Simulation summary

Ba4Cu2AsP in #10 by PBEsol → G_VRH 12.18 GPa, VRH Young's modulus 31.03 GPa, Poisson's ratio from the Hill-averaged bulk and shear moduli 0.274, longitudinal wave velocity of the polycrystalline aggregate 2.914 km s⁻¹, isotropic aggregate V_S 1.625 km s⁻¹
GaAl4P4Bi in #160 by PET-OMat-S (machine-learned potential) → G_VRH 35.28 GPa, VRH Young's modulus 90.02 GPa, second-order elastic constant C11 115.8 GPa, second-order elastic constant C12 43.45 GPa, second-order elastic constant C13 37.39 GPa, second-order elastic constant C33 135.1 GPa